DFT results

Ca<sub>2</sub>GeLuN in P4/mmm by DFT (r2SCAN) → average volume per atom 20.6 A^3/atom
Ba<sub>2</sub>HgO<sub>4</sub>Zn in P2<sub>1</sub>/m, 2/2 superlattice by DFT (r2SCAN) (remark: doubtful: two programs disagree under PBEsol) → mean nearest-neighbour (NN) distance of mercury for a coordination number of 2 1.981 Å
CsMg<sub>2</sub>RbSb<sub>2</sub> in P4mm by EV93 → harmonic average of the effective mass of holes over crystal directions 0.543 m₀
AuCs<sub>2</sub>CuSe<sub>2</sub> in C2/m by hybrid DFT (HSE06) → theoretical band gap E<sub>g</sub> 2.50 eV